## reaction SiCl₃CH₃* → CH₃* + SiCl₃* on Mo/Si-terminated tetragonal MoSi₂(110)
RPBE//rev-vdW-DF2 results
remark: not checked against measurements
reaction energy (each species adsorbed separately): 0.52 eV

## loss of one H atom from adsorbed AlHF₂ to the Pt(111) surface, leaving AlF₂* and H*
rev-vdW-DF2 results
remark: this method puts whole depositions too far uphill
reaction energy (each species adsorbed separately): -1.68 eV